Within r2SCAN with HSE06 band edges, Se on O's site in α-quartz SiO2 (space group P3221) (remark: a charge may not be stable; the carriers may be the host's own) is found to have a maximum stable charge state of 2 e and a minimum stable charge q_min of -2 e. Within DD-PBE0 on HSE06 geometries, Sn on Si's site next to Zn on Si's site in diamond cubic Si (space group Fd-3m) (charge -1, spin 1/2, about C3v symmetry, nucleus: Si with 4 Si at 2.35 to 2.36 Å, 3.91 Å from the atom with the most spin, mean of 3 alike) (remark: the isotropic part lacks core polarization) is found to have a ²⁹Si isotropic hf coupling (A_xx + A_yy + A_zz)/3 of -13.6 MHz and a b(²⁹Si) (A∥ = a + 2b) of -3.73 MHz. Within HSE06 on r2SCAN geometries, Se-substituted InAs (F-43m, 3.12% Se occupancy on the As site, 5.6×10²⁰ cm⁻³) (ordered neutral dopants, r2SCAN+rVV10 lattice parameters of the pristine host, spin-orbit coupling neglected) (remark: this method missed its lab check) is found to have a calculated E_g(doped) − E_g(undoped), taken between host-like band edges of -0.036 eV. Within PBEsol + defect scattering theory, a Pt interstitial defect in cobalt disilicide (space group #225) (remark: not checked against measurements) is found to have a residual resistivity per atomic percent in the dilute limit of 6.53 μΩ cm per at.%. the surface reaction SiCl(CH₃)₃_ads → SiCl(CH₃)₂_ads + CH₃_ads over Ru(0001) was studied in RPBE//rev-vdW-DF2 (remark: only an estimate, as no saddle converged; further bonds break past the saddle), where its E_TS − E(gas-phase reactant) equals 1.76 eV. Within transition-state theory on ωB97M-V//r2SCAN+rVV10, the reaction SiCl4(g) → SiCl3* + Cl* (dissociative adsorption; SiCl3 goes to the Ge atom and Cl to the Si atom) at the two atoms of one dimer (bare Si and bare Ge) on hydrogen-passivated (2×1) reconstruction of the silicon (001) surface, outside the reaction site (2.36 nm² surface cell) (remark: r2SCAN+rVV10 missed its lab check on barriers) is found to have a log rate (base 10, s⁻¹ per free site) with the gas at 1 Torr as the initial state, at 400 °C of 1.7, a log rate (base 10, s⁻¹ per free site) with the gas at 1 Torr as the initial state, at 600 °C of 1.7, a log rate (base 10, s⁻¹ per free site) with the gas at 1 Torr as the initial state, at 800 °C of 1.8, a log rate (base 10, s⁻¹ per free site) with the gas at 1 Torr as the initial state, at 1000 °C of 1.8, a log10 of the rate constant in s⁻¹ from the adsorbed state at 400 °C of 8.9 and a log10 of the rate constant in s⁻¹ from the adsorbed state at 600 °C of 9.6. S at the Σ27 (115)[1-10] symmetric tilt grain boundary in fcc Cu (sitting substitutionally on Cu positions, solute excess counted as 3.01 solute atoms per nm²) was studied in LAK + Landauer transport (remark: the same calculation in r2SCAN missed its lab check on pure metals' clean boundaries; may depend on the cell's size; the solute changed the boundary's structure; may not be converged), where its increase in resistance-area product over the clean boundary equals 0.264 fΩ m², its specific resistance equals 0.388 fΩ m², its average probability of electron reflection equals 30.4 % and its Landauer–Büttiker conductance per unit area equals 0.7839 ×10¹⁵ S/m². Within r2SCAN with HSE06 band edges, Zn on Ta's site in Ta3N5 (space group Cmcm) (on the 8f site with 6 N neighbours at a mean 2.09 Å) is found to have a zero-phonon line energy E_ZPL for capture of an electron by the defect with charge +1 of 1.30 eV, a relaxation energy E_rel (electron capture, initial charge +1) of 0.70 eV, a mean phonon energy E_ph for capture of an electron by the +1 charge state of 91 meV and a classical electron capture barrier ΔE_b (initial charge +1) of 0.13 eV.